Simulation summary

Task: estimate the DFT-r2SCAN result for Mo2AsP3 (Cm).
Answer: imaginary part of the interband dielectric function at 3 eV 19 and imaginary part of the interband dielectric function at 5 eV 18

Q: What does DFT-r2SCAN give for Nb2FeAu (P4/mmm)?
A: The imaginary part of the interband dielectric function at 3 eV is 18 and the imaginary part of the interband dielectric function at 5 eV is 10.

Task: estimate the DFT-r2SCAN result for tetragonal TiRuPdAl (P4mm).
Answer: imaginary part of the interband dielectric function at 3 eV 23 and imaginary part of the interband dielectric function at 5 eV 12

Task: estimate the DFT-r2SCAN result for orthorhombic Ta2FeNi (Amm2).
Answer: imaginary part of the interband dielectric function at 3 eV 25 and imaginary part of the interband dielectric function at 5 eV 16